DFT results

lead zirconium oxide (PbZrO3) [#55], Mn at an interstitial site / r2SCAN with HSE06 band edges (remark: a lower state may be missing; such peaks were too low in GaN) / PL peak position for radiative hole capture by the +2 charge state: 1.94 eV
GaAl3P4 [P-43m], interstitial Au, an ordered alloy / r2SCAN with HSE06 band edges (remark: a lower state may be missing; a charge may not be stable; such peaks were too low in GaN) / PL peak position for radiative hole capture by the 0 charge state: 1.03 eV
Ga7AlAs8 [F-43m], interstitial W, an ordered alloy / r2SCAN with HSE06 band edges (remark: a lower state may be missing; such peaks were too low in GaN) / PL peak position for radiative hole capture by the 0 charge state: 0.68 eV
InAl3P4 [P-43m], Na on In's site, an ordered alloy / r2SCAN with HSE06 band edges (remark: such peaks were too low in GaN) / Eem (radiative e⁻ capture, initial charge -1): 1.12 eV
ordered Hf0.5Zr0.5O2 [#65], Ag on the Zr site / r2SCAN with HSE06 band edges (remark: such peaks were too low in GaN) / PL peak position for radiative hole capture by the -3 charge state: 1.90 eV
rhombohedral LaAlO3 [R-3c], vanadium (V, which isn't a vacancy) on Al's site / r2SCAN with HSE06 band edges (remark: such peaks were too low in GaN; this method missed its lab check on levels) / PL peak position for radiative hole capture by the 0 charge state: 2.11 eV
ordered Mg0.125Zn0.875Se [#216], Cr at an interstitial site, an ordered alloy / r2SCAN with HSE06 band edges (remark: a lower state may be missing; such peaks were too low in GaN) / Eem (radiative e⁻ capture, initial charge +2): 1.18 eV
ordered Ga0.125Al0.875N [#8], Pt at an interstitial site, an ordered alloy / r2SCAN with HSE06 band edges (remark: a lower state may be missing; not converged with the cell's size; such peaks were too low in GaN) / Eem (radiative e⁻ capture, initial charge +1): 2.22 eV
cubic dysprosium(III) oxide, Nb on the Dy site, on the 8a site with 6 O neighbours at a mean 2.28 Å / r2SCAN with HSE06 band edges (remark: such peaks were too low in GaN) / PL peak position for radiative hole capture by the +1 charge state: 2.61 eV